Simulation summary

Task: estimate the r2SCAN+D3(BJ) result for HfPtSn2Te8 in P2/m.
Answer: crystal density 7.261 g/cm3, mean NN distance 2.795 Å, unit cell dimension a 6.491 Å, lattice parameter b 7.990 Å, unit cell dimension c 7.194 Å and cell angle beta (conventional cell) 90.20 deg

Q: What does PET-MAD-S 1.6+D3(BJ) (machine-learned potential) give for Mg2Hg4SSe5 in P3m1?
A: The cell volume per atom is 27.6 Å^3/atom.

Q: What does DFT (LDA) give for Al5Cu in P-3m1?
A: The calculated band-gap energy is 0.00 eV.

Task: estimate the MS1 result for Hf2NPd in Cmcm.
Answer: DOS within ~0.2 eV of EF 0.627 states/eV per atom

Q: What does DFT-PBEsol give for CuNNpO in P4/nmm?
A: The DOS within ~0.2 eV of EF is 1.481 states/eV per atom, the near-EF spin polarization is 99.43 % and the largest single-site spin moment (m_max) is 3.157 μ_B.

Task: estimate the r2SCAN+D3(BJ) result for ScAs3Se4Te2 in Cm (remark: doubtful: it includes the strain energy of another functional's geometry).
Answer: enthalpy of formation -0.47 eV/atom

Q: What does r2SCAN+D3(BJ) give for AgCu3Zn4 in P4/mmm (+0.75% uniaxial strain along [001]) (remark: doubtful: the k-mesh, or the interpolation on it, may be too coarse)?
A: The strain energy per atom is 0.169 meV per atom and the uniaxial stress (tension positive) is 0.472 GPa.

Q: What does DFT-PBEsol give for La2TiGeO7 in Cmc21?
A: The electron effective mass is 2.83 m₀.